First-principles data

S1 Si1 U1 (#129), +2.4% biaxial strain in the (001) plane, other dimensions held by HISS → magnetic moment 0.66 μB per atom
In1 Ni9 Sn2 (#123) by DFT-r2SCAN → magnetic moment 0.10 μB per atom
Ni4 Rh1 (#139) by LDA+SOC → magnetic moment 0.58 μB per atom
Ni3 Pb1 (#221), on the lattice of Pd3Pb by PBEsol+SOC → magnetic moment 0.00 μB per atom
Co1 Ge1 Mn1 (#194) by DFT-r2SCAN → magnetic moment 1.45 μB per atom; vs lab value: saturation moment per atom = 0.9 μB (Ni2In type)
Fe3 Ga4 Mn1 (#146) by DFT-PBEsol → magnetic moment 0.94 μB per atom
Co2 Cu1 Ti3 (#164) by LAK (remark: doubtful) → magnetic moment 0.15 μB per atom
B2 Fe2 Mg1 (#139) by PBEsol+SOC (remark: not the ground state) → magnetic moment 0.44 μB per atom
Au1 Ni9 Pb2 (#123) by DFT-r2SCAN → magnetic moment 0.22 μB per atom
UAu2Sn (R-3m), +0.75% uniaxial strain along [1-100] by DFT-PBEsol → magnetic moment 0.00 μB per atom
Co1 Fe3 S6 (#148) by DFT (LDA) → magnetic moment 0.19 μB per atom
Ba2 Bi1 Dy1 O6 (#225), at 6 GPa by DFT-r2SCAN → magnetic moment 0.50 μB per atom
Cu1 O2 Sr1 (#63) by DFT-r2SCAN → magnetic moment 0.25 μB per atom
F6 Fe1 K2 Rb1 (#14) by DFT-r2SCAN → magnetic moment 0.50 μB per atom
BaLaFeSbO6 (Cm) by DFT-r2SCAN → magnetic moment 0.40 μB per atom
Fe1 O6 Os1 Sr1 (#162) by mBEEF (remark: not the ground state) → magnetic moment 0.31 μB per atom